Calculations on MnSbSe4 (C2/m) (at 600 K) with r2SCAN+rVV10 yield an ω at 50% κ_ph accumulation (100 nm grains) of 59 1/cm and an ω at 90% κ_ph accumulation (100 nm grains) of 106 1/cm. Calculations on tetragonal Ti3Ni4Sb4 (I-42m, #121) (at 600 K) with r²SCAN yield an ω at 50% κ_ph accumulation (100 nm grains) of 68 1/cm and an ω at 90% κ_ph accumulation (100 nm grains) of 142 1/cm. Calculations on As2O3 (P21) (at 300 K) with r2SCAN+rVV10 yield an ω at 50% κ_ph accumulation (100 nm grains) of 60 1/cm and an ω at 90% κ_ph accumulation (100 nm grains) of 639 1/cm. With r2SCAN+U, we obtain for TiVO4 (Pmn21) (at 600 K) an ω at 50% κ_ph accumulation (100 nm grains) of 117 1/cm and an ω at 90% κ_ph accumulation (100 nm grains) of 329 1/cm.